DFT results

DFT-r2SCAN gives an O atom (bonded to 4 In; 3.09 Å from the defect) at an O vacancy (charge 0; the missing O was bonded to 1 In and 2 Zn; nearest metals Zn at 1.6 Å, Zn at 1.6 Å, In at 1.8 Å, In at 3.1 Å and In at 3.6 Å) in amorphous In-Zn oxide (In:Zn = 5:1) (remark: not checked against measurements; a learned potential made the glass; with the core hole its sign may differ) an initial-state O 1s binding-energy shift (relative to its element's mean in the defect-free film) of -0.13 eV and an initial-state O 1s binding-energy shift (relative to the same atom without the defect) of 0.01 eV.
DFT-r2SCAN gives an O atom (bonded to 1 In, 1 Ga and 2 Zn; 2.95 Å from the defect) at interstitial H (charge -1; as H on metal; nearest metals Ga at 1.7 Å, Zn at 1.7 Å, Ga at 2.5 Å, In at 3.5 Å and In at 3.6 Å) in amorphous In-Ga-Zn oxide (In:Ga:Zn = 2:3:1) (remark: not checked against measurements; a learned potential made the glass; usually not the lowest form at this charge; includes a lasting rearrangement of the glass; without the cell's charged background, about 0.2 eV higher per unit of positive charge; with the core hole its sign may differ) an initial-state O 1s binding-energy shift (relative to its element's mean in the defect-free film) of 0.21 eV and an initial-state O 1s binding-energy shift (relative to the same atom without the defect) of 0.02 eV.
DFT-r2SCAN gives an O atom (bonded to 3 Ga; 3.57 Å from the defect) at interstitial H (charge +1; as a hydroxyl; nearest metals Ga at 2.3 Å, Ga at 2.4 Å, Ga at 2.6 Å, Zn at 2.6 Å and Ga at 3.1 Å) in a-GaZnO (Ga:Zn = 5:1) (remark: not checked against measurements; a learned potential made the glass; without the cell's charged background, about 0.2 eV higher per unit of positive charge; with the core hole its sign may differ) an initial-state O 1s binding-energy shift (relative to its element's mean in the defect-free film) of 0.33 eV and an initial-state O 1s binding-energy shift (relative to the same atom without the defect) of 0.19 eV.
DFT-r2SCAN gives an O atom (bonded to 1 In and 2 Ga; 3.68 Å from the defect) at interstitial H (charge +1; as a hydroxyl; nearest metals Zn at 2.5 Å, Ga at 2.7 Å, In at 2.8 Å, Zn at 3.0 Å and Zn at 3.1 Å) in In-Ga-Zn oxide (amorphous, 1:3:6 metal atomic ratio) (remark: not checked against measurements; a learned potential made the glass; without the cell's charged background, about 0.2 eV higher per unit of positive charge; with the core hole its sign may differ) an initial-state O 1s binding-energy shift (relative to its element's mean in the defect-free film) of 0.45 eV and an initial-state O 1s binding-energy shift (relative to the same atom without the defect) of 0.08 eV.
DFT-r2SCAN predicts that an O atom (bonded to 2 Ga and 1 Zn; 3.37 Å from the defect) at an O vacancy (charge 0; the missing O was bonded to 1 Ga and 3 Zn; nearest metals Zn at 1.7 Å, Zn at 1.8 Å, Zn at 1.9 Å, Ga at 3.0 Å and Zn at 3.2 Å) in a-GaZnO (Ga:Zn = 1:2) (remark: not checked against measurements; a learned potential made the glass; includes a lasting rearrangement of the glass; with the core hole its sign may differ) has an initial-state O 1s binding-energy shift (relative to its element's mean in the defect-free film) of -0.11 eV and an initial-state O 1s binding-energy shift (relative to the same atom without the defect) of -0.22 eV.
DFT-r2SCAN predicts that an O atom (bonded to 1 In and 2 Ga; 3.10 Å from the defect) at an O vacancy (charge +2; the missing O was bonded to 2 Ga and 1 Zn; nearest metals Zn at 2.0 Å, Ga at 2.3 Å, Ga at 2.6 Å, In at 3.0 Å and Ga at 3.7 Å) in amorphous In-Ga-Zn oxide (In:Ga:Zn = 1:4:1) (remark: not checked against measurements; a learned potential made the glass; includes a lasting rearrangement of the glass; without the cell's charged background, about 0.2 eV higher per unit of positive charge; with the core hole its sign may differ) has an initial-state O 1s binding-energy shift (relative to its element's mean in the defect-free film) of 0.16 eV and an initial-state O 1s binding-energy shift (relative to the same atom without the defect) of 0.20 eV.
DFT-r2SCAN gives an O atom (bonded to 3 In; 3.78 Å from the defect) at an O vacancy holding two H (charge +2; as one H on metal and a hydroxyl; the missing O was bonded to 3 In and 1 Zn; nearest metals In at 2.1 Å, In at 2.3 Å, Zn at 2.3 Å, In at 2.6 Å and Ga at 3.3 Å) in In-Ga-Zn oxide (amorphous, 4:1:1 metal atomic ratio) (remark: not checked against measurements; a learned potential made the glass; without the cell's charged background, about 0.2 eV higher per unit of positive charge; with the core hole its sign may differ) an initial-state O 1s binding-energy shift (relative to its element's mean in the defect-free film) of -0.57 eV and an initial-state O 1s binding-energy shift (relative to the same atom without the defect) of 0.24 eV.
DFT-r2SCAN predicts that an O atom (neighbours Ga at 1.86 Å (which has 4 O), Ga at 1.92 Å (5 O), In at 2.12 Å (5 O); 3.59 Å from the defect) at an O vacancy (charge 0; the missing O was bonded to 1 In and 2 Ga; nearest metals Ga at 1.5 Å, In at 1.8 Å, Ga at 2.3 Å, Ga at 3.2 Å and Ga at 3.4 Å) in a-InGaO (In:Ga = 1:5) (remark: not checked against measurements; a learned potential made the glass; with the core hole its sign may differ) has an initial-state O 1s binding-energy shift (relative to its element's mean in the defect-free film) of 0.00 eV and an initial-state O 1s binding-energy shift (relative to the same atom without the defect) of -0.56 eV.